Calculations on a surface Ru atom (bonded to H and 9 Ru, and to C of the adsorbate; level with the adsorbate-free surface's top heavy atom; one of 4 alike) beside the adsorbed product of the step ZnEt* → Zn* + Et* (earlier: ZnEt2 dissociates at its bond to Et) on bare Ru(0001) (coverage 0.99 per nm²) with PBEsol ΔSCF on r2SCAN+rVV10 geometries (remark: its lab check passed, but had no case like this; the product may have lower forms) yield a Ru 3d5/2 BE (vs. E_F, one-point calibration to experiment) of 279.81 eV and a Ru 3d5/2 CLS relative to the substrate component of -0.18 eV.
With RPBE on rescaled r2SCAN geometries, we obtain for hydrogen at an interstitial site (H_i) in Si2Ti (Cmcm) (a further low-energy site, H surrounded by 2 Si and 2 Ti, offset 1.56 Å from the closest undisplaced Si position) (remark: not checked against measurements) a ΔE without ZPE vs. the lowest-energy r2SCAN site (H next to 2 Si and 2 Ti) of 0.06 eV.
Calculations on a freestanding (110)-oriented tetragonal HfO2 (P42/nmc) thin film with a thickness of 6 cation layers (2 oxygen per 26 Å² of each face exchanged for 2 fluorine apiece, indices for lattice parameters 3.6, 3.6 and 5.2 Å) with r2SCAN+rVV10 (remark: not checked against measurements; it may have no barrier to the lower form; only metastable; the k-mesh can miss a band edge) yield an EA (bulk band edge, mean of both faces) of 3.13 eV.
Calculations on the complexation reaction [Zr(C2O4)(OH)2(H2O)3] + C2H2O4 ⇌ [Zr(C2O4)2(H2O)4] + H2O in aqueous medium (ligand, in any protonation state: oxalate) with PBE0-D3(BJ)/SMD//B3LYP-D4 with no outer waters (remark: not checked against measurements, and ωB97M-V/SMD's mean absolute error on binding constants is 8.1 log units) yield a common logarithm of the reaction equilibrium constant at 25 °C of 9.6.
Calculations on the gas-phase dissociation Hacac → CH3CCHC(O)CH3 + OH (parent molecule: acetylacetone (enol)) with ωB97M-V//ωB97X-D3(BJ) (remark: not checked against measurements) yield a bond dissociation energy at 0 K of 5.18 eV.
Calculations on solid C8H24GeN4O4 (SMILES CN(C)[O][Ge]([O]N(C)C)([O]N(C)C)[O]N(C)C) (molecular crystal in the P-1 structure, primitive cell of 2 formula units) with r2SCAN-D4//rev-vdW-DF2 (remark: the same calculation in rev-vdW-DF2 missed its lab check on differences between like compounds) yield a static sublimation energy without vibrational contributions of 103.2 kJ mol⁻¹, an estimated sublimation enthalpy ΔH_sub at 298 K (static ΔE_sub − 2RT) of 98.2 kJ mol⁻¹ and a D4 contribution to ΔE_sub (static) of 61.3 kJ mol⁻¹.
With r2SCAN-D4//ωB97X-D3(BJ), we obtain for gaseous V(NEtMe) (name: (ethylmethylamido)vanadium) (remark: not checked against measurements) a VIE of 6.17 eV, an adiabatic ionization potential with rearrangement of the cation of 5.88 eV, an electron affinity (vertical) of 0.29 eV, an adiabatic EA of 0.36 eV and a vertical electron detachment energy of the anion of 0.40 eV.
Calculations on the band of the rock of CH3 bonded to Si (mixed with the antisymmetric Si-C stretch of CH3 bonded to Si; the 2nd highest in wavenumber of 3 such; 2 modes per cell) at the reacting site after the step O-H* + SiMe3(NMe2) → O-SiMe3* + HNMe2 on Ge(100)-(2×1), with one OH and one H on each dimer, and every OH on the same side of the row (1.3 nm² cell) with r2SCAN+rVV10 (remark: not checked against measurements; this method's intensities are noisy on Si and Ge, and weak ones by twofold or more; the product may have lower forms) yield a per-cell infrared absorption intensity for light polarized normal to the surface of 3.7 km/mol.
Calculations on gaseous TaEtCl4 (name: tetrachloro(ethyl)tantalum) with ωB97X-D3(BJ) yield a Ta(center)–C(ligand) distance of 2.136 angstrom, a distance from the Ta centre to the nearest ligand Cl atom of 2.270 angstrom, a center-to-ligand d_max(Ta–Cl) of 2.316 angstrom, a smallest C–Ta–Cl bond angle of 86 degrees, a widest angle at tantalum between Ta–C and Ta–Cl bonds of 119 degrees and a smallest Cl–Ta–Cl valence angle of 91 degrees.
Calculations on the (111) surface, terminated by nitrogen atoms, of NTi (Fm-3m) (reconstruction not included) with DFT-PBEsol (remark: not checked against measurements) yield a surface energy σ (chemical potentials midway between the pure elements' limits) of 3.85 J m⁻².
Calculations on the reaction WF6(g) + 5 SiH3N(CH3)2(g) → WSi2(s) + 5 HN(CH3)2(g) + 3 SiF2(g) + 5 H2(g) with ωB97M-V with measured sublimation enthalpies and rev-vdW-DF2's formation energy of the solid (remark: this method missed its lab check) yield a change in enthalpy on reaction, ΔH, at 298 K of -1.36 eV.
With DFT (r2SCAN), we obtain for silver replacing silicon (Ag_Si) in 4H-CSi (lowest formation energy configuration for each q) (remark: the spin is unsure; not checked against measurements) an acceptor ionization energy (0/-) of 1.17 eV, a pressure coefficient of the energy separation from the VBM up to the (0/-1) level of 3 meV/GPa and a pressure dependence of the (0/-1) level depth below E_C, d(E_C − E_T)/dP of -1 meV/GPa.
Calculations on 4H-SiC (P63mc) with Sb on 1.56% of the Si sites (7.6×10²⁰ cm⁻³) (periodic array of neutral dopants, site beside 4 C (hexagonal), at the undoped r2SCAN lattice, site symmetry 3m) with DFT (r2SCAN) (remark: not checked against measurements; another form is close in energy, and other methods may prefer it) yield a difference in Fermi level depth in the conduction band (with SOC minus without, undoped host, rigid bands, equal electron count) of 0.000 eV.
Calculations on SiH4 on hydroxylated α-Al2O3(1-102) (4.1 terminal OH, 4.1 bridging OH per nm²) (molecularly adsorbed at 0.82 per nm²) with r2SCAN+rVV10 (remark: not checked against measurements) yield an adsorption energy, negative when adsorption is favourable of -0.54 eV.
Calculations on an H atom (neighbours Zn at 1.69 Å (which has 4 O), Zn at 1.80 Å (4 O); nearest O at 2.32 and 2.52 Å) at interstitial H (charge 0; as H on metal; nearest metals Zn at 1.7 Å, Zn at 1.8 Å, Zn at 2.9 Å, In at 3.1 Å and Zn at 3.2 Å) in amorphous In-Zn-O with In:Zn = 1:2 with HSE06 on r2SCAN geometries (remark: a learned potential made the glass; this form is never the stable one in HSE06) yield an isotropic hyperfine constant A_iso of ¹H of 661 MHz, a ¹H hyperfine interaction along the principal axis of weakest coupling of 660 MHz, a principal hyperfine parameter A_ii of ¹H (second largest in magnitude) of 662 MHz and a largest-magnitude eigenvalue of the ¹H hyperfine matrix of 663 MHz.
With B3LYP-D4/C-PCM with 12 explicit outer waters, we obtain for aqueous [ZrF3(OH)2(H2O)]⁻ (octahedral, singlet) an average bond distance r(Zr–F) of 2.046 angstrom, a mean Zr–O(hydroxido) bond length of 2.040 angstrom, an average Zr–O distance to the coordinated water molecules of 2.308 angstrom, a number of H-bonds donated to outer-shell waters of 4 and a number of H-bonds accepted from outer-shell waters of 6.